DFT results

compound  symmetry  theory  remark  ΔE_mix vs. Cm NbMoAs4 and Cm TaMoAs4 [meV atom⁻¹]
TaNbMo2As8 (tantalum niobium molybdenum arsenide)  P1  LAK  doubtful: it includes the strain energy of another functional's geometry  -0.236